DFT (r2SCAN) run on Na4Zn3S5 in #62, (001) face finished: γ_surf = 0.5 J/m²
DFT (r2SCAN) run on cubic zirconium(IV) oxide finished: magnetization M = 0.0 μ_B/atom